First-principles data

Pd2V (0 0 1) surface (Immm, No. 71); DFT (r2SCAN); surface formation energy 1.87 J/m2
zircon-type scandium phosphate (1 0 0) surface; DFT (r2SCAN); surface formation energy 0.75 J/m2
Zn3Ni4Fe (1 1 0) surface (P4/mmm, No. 123); DFT (r2SCAN); surface formation energy 1.99 J/m2
rocksalt titanium nitride (1 0 0) surface; DFT (r2SCAN); surface formation energy 1.52 J/m2
Lu4Sr3O9 (02-27) surface (R32, No. 155); DFT (r2SCAN); surface formation energy 1.10 J/m2
Cu3SiTe4 (1 1 0) surface (I-42m, No. 121); r2SCAN+rVV10; surface formation energy 0.60 J/m2
Bi2Ca (0 1 0) surface (Cmcm, No. 63); r2SCAN+rVV10; surface formation energy 0.54 J/m2
Ni16MgLa2 (12-32) surface (R3m, No. 160); DFT (r2SCAN); surface formation energy 1.88 J/m2